Compound; Space group; Case; Theory; Net spin on the atom (in its Voronoi cell) [electrons]
4H-SiC; P63mc; B on Si's site next to Cl on C's site, 4H polytype, charge +1, spin 1/2, on the hexagonal site of C and the quasi-cubic site of Si, about C1 symmetry, nucleus: C with 4 Si at 1.83 to 1.91 Å, 1.83 Å from the atom with the most spin; r2SCAN on HSE06 geometries; 0.027